LAK on r2SCAN geometries run on non-crystalline In-Zn oxide of metal composition In:Zn = 5:1, O atom (bonded to 3 In at 2.07 to 2.14 Å), non-defective cell, melt-quench realization 7 (remark: such values missed their lab check; a learned potential made the glass) finished: electric quadrupole coupling constant C_Q of the O-17 nucleus = 3.45 MHz
r2SCAN run on V_N–O complex near the Si₃N₄/polar Al₀.₂₅Ga₀.₇₅N interface, Si₃N₄/Al₀.₂₅Ga₀.₇₅N interface #2 (N-polar, (0001̄)), 1.4 Å on the amorphous Si₃N₄ side (remark: one site in one model; a metastable level in HSE06; the same calculation in HSE06 missed its lab check) finished: Fermi level position above the Al₀.₂₅Ga₀.₇₅N VBM where the stable charge state changes between 0 and -1 = 1.94 eV
rev-vdW-DF2 run on unpassivated (110) face of rutile-structured TiO₂, ordered monolayer of the thiol C11H24OS (R-SH → RS* + H*, R = 11-hydroxyundecyl, H* on a surface anion), coverage 2.61 molecules nm⁻², 1 per surface cell (remark: this kind of calculation missed its lab check; sensitive to the slab's thickness; such changes were mostly too negative) finished: work function change upon coating (vacuum level shift, no band bending) = -1.36 eV
HSE06 run on tetragonal strontium titanate, Rh_Ti, net magnetization 1 μB (q = 0), 0 μB (q = -1) (remark: depends on the cell's size; may include a distortion of the host itself) finished: generalized coordinate change ΔQ, charge states 0/-1 = 1.38 amu^½ Å, largest atomic displacement between the 0 and -1 charge states = 0.08 Å
r2SCAN + Landauer transport run on Ta at the Σ9 (221)[1-10] symmetric tilt grain boundary in fcc Ir, substituting for Ir, 1.13 solute atoms per nm² (remark: this method missed its lab check on pure metals' clean boundaries; may not be converged) finished: solute contribution to the specific grain boundary resistance = 0.062 fΩ m², AR = 0.696 fΩ m², mean probability of electron backscattering at the interface = 57.7 %, area-normalised Landauer conductance, G/A = 0.8285 ×10¹⁵ S/m²
HSE06 run on monoclinic HfO2 [P21/c], Sn on Hf's site next to W on Hf's site, charge -1, spin 1/2, about C1 symmetry, nucleus: O with 2 Hf at 2.01 to 2.10 Å and 1 Sn at 2.06 Å, 4.61 Å from the atom with the most spin (remark: this charge is never the stable one; may be spin-contaminated) finished: site-projected net spin of p character (PAW sphere) = -0.039 electrons
HSE06 run on monoclinic ZrO2 [P21/c], Cu on Zr's site, net spin 3 μB at charge +2 and 2 μB at charge +1 (remark: the same atoms are lower as another defect; the spin is unsure; such energies were too low in their lab check) finished: vertical emission energy for radiative capture of an electron by the defect in charge state +2 = 3.73 eV
LAK on r2SCAN geometries run on non-crystalline In-Ga oxide of metal composition In:Ga = 1:1, Ga atom (neighbours O at 1.82, 1.85 and 1.91 Å; H at 1.60 Å; nearest metal In at 2.94 Å; 1.6 Å from the defect) at an O vacancy holding one H (charge 0; as H on metal; the missing O was bonded to 1 In and 2 Ga; nearest metals Ga at 2.0 Å, Ga at 2.3 Å, In at 2.4 Å, In at 2.7 Å and In at 3.5 Å) (remark: not checked against measurements; a learned potential made the glass; the isotropic part lacks core polarization; this form is never the stable one in HSE06) finished: A_iso(⁶⁹Ga) = 139 MHz, smallest-magnitude principal value of the ⁶⁹Ga hyperfine tensor = 131 MHz, principal ⁶⁹Ga hyperfine coupling constant of intermediate magnitude = 132 MHz, gallium-69 principal hyperfine parameter A of largest magnitude = 155 MHz
r2SCAN+rVV10//rev-vdW-DF2 run on reaction Ru(acac)2(CO)2* → Ru(acac)(CO)2* + acac* on Al-terminated RuAl(100), acac: acetylacetonate (remark: the same calculation in rev-vdW-DF2 missed its lab check; the barrier may be far too high, as the path may not begin at the reactant's lowest pose) finished: activation barrier relative to the adsorbed reactant = 1.08 eV
r2SCAN run on BaTiO3 [P4mm], (110) surface, tetragonal perovskite structure, 16.8 Å slab, a cut that shares one atomic plane's atoms between the two sides, with O outermost on both sides, reconstructed in a cell of 6.96 × 6.96 Å at 107°, for the Ba atom 0.91 Å below the outermost atom (remark: in r2SCAN the structure is unstable, or nearly so, even before it's strained; may depend on the slab's thickness) finished: partial charge from Bader analysis = 1.61 e, d_min(Ba-O) = 2.577 Å
rev-vdW-DF2 run on Ru(0001) with no preadsorbed species, band of the antisymmetric Mo-F stretch of F bonded to Mo and Ru (the higher in wavenumber of 2 such; one mode per cell) at the reacting site after the step MoF6 → MoF5* + F*, 1.0 nm² supercell (remark: such values missed their lab check in r2SCAN+rVV10; the product may have lower forms) finished: harmonic frequency = 443 cm^-1
CCSD(T)//ωB97X-D3(BJ) run on gas-phase dissociative ionization e⁻ + GeMe3(SMe) → GeMe2(SMe) + CH3⁺ + 2 e⁻ (remark: not checked against measurements) finished: 0 K thermochemical threshold energy = 13.17 eV